First-principles data

## PdO2F5 (space group No. 1)
r2SCAN+D3(BJ) results
length of lattice vector a: 3.978 angstrom
lattice constant b: 4.772 angstrom
lattice parameter c: 6.180 angstrom
ρ: 3.959 g/cm³
mean nearest-neighbor separation: 1.730 angstrom
shortest bond length from F to its first coordination sphere: 1.898 angstrom